Simulation summary

## substitutional tin on the silicon site in the vicinity of the polar-face 4H-SiC/SiO2 interface, 1.2 Å into the amorphous SiO2 from interface 2, the C face, (000-1), of 4H-SiC against SiO2, at a site bonded to 1 C + 3 O
HISS results
remark: one site in one model; shallow levels aren't counted; includes a wider rearrangement of the stack; its depth differs with its charge
most stable defect charge state at the valence-band edge of 4H-SiC: 0.00 e
stable charge q for a Fermi energy at the 4H-SiC conduction-band edge: -2 e